{"formula": "ordered Mg₀.₇₅Cd₀.₂₅Te", "sg": "#215", "case": "erbium replacing magnesium, atomically ordered alloy", "xc": "HSE", "shortest Er–Te separation, defect charge +1 [Å]": 2.92, "displacement of Er from the lattice site in charge state +1 [Å]": 0.01, "shortest Er–Te separation, defect charge -1 [Å]": 2.94, "displacement of Er from the lattice site in charge state -1 [Å]": 0.35}
{"formula": "BiSbTe₃", "sg": "#10", "case": "erbium replacing antimony, atomically ordered alloy", "xc": "HSE", "shortest Er–Te separation, defect charge 0 [Å]": 3.07, "displacement of Er from the lattice site in charge state 0 [Å]": 0.12}